compound & space group & functional & remark & result \\
\hline
triclinic C$_{12}$H$_{11}$Cl$_{2}$N$_{5}$O$_{2}$ & P$\bar{1}$ & r2SCAN + spin-orbit coupling & - & spin splitting ΔE$_{VB}$ 0.00 meV; linear spin-splitting coefficient for holes 0.00 eV Å; energy separation of the spin-split conduction bands 0.00 meV; linear spin-splitting coefficient of the conduction band 0.00 eV Å \\
monoclinic Y$_{6}$InSe$_{3}$S$_{2}$ & C2/m & r2SCAN meta-GGA & metallic, and in good metals electrons carry most of the heat & Pugh ratio (K/G) 1.80; longitudinal elastic wave velocity (v$_{l}$) 4.94 km/s; transverse speed of sound 2.79 km/s; Debye velocity 3.10 km/s; T$_{Debye}$ 320 K; minimal lattice thermal conductivity (k$_{min}$) 0.70 W/m-K \\